| crystal | symmetry | system | theory | surface energy σ [J m-2] |
|---|---|---|---|---|
| LaBiAl<sub>2</sub>O<sub>6</sub> | R3, no. 146 | (02-21) surface | r²SCAN | 1.33 |